formula & case & theory & remark & result \\
\hline
MoF* on Mo(321) & - & rev-vdW-DF2 & - & net charge of the adsorbed species by Bader analysis -0.19 e; work function shift on adsorption at 1 adsorbate per 1.11 nm² 0.47 eV; upper end of the adsorbate's harmonic vibrational spectrum 606 cm^-1 \\
pyrrole adsorbed on dried amorphous SiO2, with strained, exposed Si and 1.4 free OH per nm² & 0.69 intact molecules per nm² & r2SCAN+rVV10 & one small patch, and a learned potential made the glass; the surface is metastable, as it has a lower form & net charge of the adsorbed species by Bader partitioning 0.14 e; adsorption-induced vacuum level shift -0.94 eV \\
Al(hfac) adsorbed on Ru(0001) & hfac: hexafluoroacetylacetonate & rev-vdW-DF2 & - & net charge of the adsorbed species by Bader analysis -0.29 e; work function shift on adsorption at 1 adsorbate per 1.59 nm² -0.05 eV; upper end of the adsorbate's harmonic vibrational spectrum 3052 cm^-1 \\
Hf(NEtMe)4 adsorbed on bare β-Ga2O3(010) & 0.49 intact molecules per nm² & r2SCAN+rVV10 & partly dissociated, with a bond stretched by over 18%; the surface is metastable, as it has a lower form; a bond of the surface opens & net charge of the adsorbed species by Bader partitioning 0.45 e; adsorption-induced vacuum level shift -1.18 eV \\
HCOOH/hydroxylated m-HfO₂(-111), OH density 2.3 nm⁻² terminal and 2.3 nm⁻² bridging & 0.76 intact molecules per nm² & r2SCAN+rVV10 & at best metastable, as a reacted form is lower in r2SCAN+rVV10 & net charge of the adsorbed species by Bader partitioning -0.01 e; adsorption-induced vacuum level shift -0.25 eV \\
AlH3(NMe3) adsorbed on bare Ir(111) & 0.98 intact molecules per nm² & r2SCAN+rVV10 & at best metastable, as a reacted form is lower in r2SCAN+rVV10 & net charge of the adsorbed species by Bader partitioning 0.06 e; ΔWF on adsorption 0.89 eV \\
SiI2OC(CH3)(CHC(CH3)(O)) adsorbed on Si-terminated MnP-type RhSi(011) (axes b < a < c) & - & rev-vdW-DF2 & - & net charge of the adsorbed species by Bader analysis -1.05 e; work function shift on adsorption at 1 adsorbate per 1.58 nm² -0.22 eV; upper end of the adsorbate's harmonic vibrational spectrum 3062 cm^-1 \\
CoCp2 adsorbed on amorphous Si3N4 with 4.3 NH2 and 4.3 NH per nm² & 0.86 intact molecules per nm² & r2SCAN+rVV10 & one small patch, and a learned potential made the glass; the surface is metastable, as it has a lower form & net charge of the adsorbed species by Bader partitioning -0.01 e; adsorption-induced vacuum level shift -0.10 eV; modulus of the adsorbate's Hirshfeld-projected spin magnetic moment 1.01 Bohr magnetons \\
H₂S on 2×1-reconstructed Si₀.₅Ge₀.₅(100) with both atoms of each dimer capped by one Cl & 0.82 intact molecules per nm² & r2SCAN+rVV10 & one random arrangement of the alloy & net charge of the adsorbed species by Bader partitioning 0.01 e; adsorption-induced vacuum level shift 0.13 eV \\
CHCC adsorbed on Si-terminated PtSi(011) (axes b < a < c) & - & rev-vdW-DF2 & - & net charge of the adsorbed species by Bader analysis -1.59 e; work function shift on adsorption at 1 adsorbate per 1.58 nm² 0.07 eV; upper end of the adsorbate's harmonic vibrational spectrum 3105 cm^-1 \\
adsorption structure of Co(CO)₃(NO) on unterminated cubic TaN(100), distorted & 0.65 intact molecules per nm² & r2SCAN+rVV10 & a lower magnetic state wasn't used; distant slab atoms move, so it may depend on the cell's size; the thin slab distorts; the surface is metastable, as it has a lower form & net charge of the adsorbed species by Bader partitioning -2.70 e; ΔWF on adsorption 1.12 eV \\
Rh(acac)2* on the Rh(211) surface & acac: acetylacetonate & rev-vdW-DF2 & - & net charge of the adsorbed species by Bader analysis -0.67 e; work function shift on adsorption at 1 adsorbate per 1.78 nm² -0.72 eV; upper end of the adsorbate's harmonic vibrational spectrum 3056 cm^-1 \\